Computed values

* BiIn2SbTe6 in Pm, +1.5% biaxial strain in the (001) plane: r2SCAN+D3(BJ) (remark: without LO-TO splitting) top zone-centre optical mode 157 cm-1